First-principles data

non-crystalline InGaZnO4, Ga atom (neighbours O at 1.89, 1.97, 1.98 and 2.04 Å; H at 1.57 Å; nearest metal Zn at 2.67 Å; 1.57 Å from the defect) at interstitial H (charge -1; as H on metal; nearest metals Ga at 1.6 Å, In at 2.5 Å, In at 2.8 Å, In at 3.1 Å and Ga at 3.2 Å) by r2SCAN ΔSCF (remark: not checked against measurements; a learned potential made the glass; usually not the lowest form at this charge; without the cell's charged background, about 0.2 eV higher per unit of positive charge) -> ΔEB(Ga 2p) with respect to the pristine-film Ga average -0.26 eV